[GFN1-xTB (tight binding)] TaWMo2Se8 (Pmm2), +2% biaxial strain in the (010) plane: D(E) averaged from about 0.4 eV below to about 0.4 eV above E_F = 0.306 states/eV per atom, ΔE vs. the undeformed cell = 8.122 meV/atom, average of the two in-plane principal stresses (tension taken as positive) = 3.290 GPa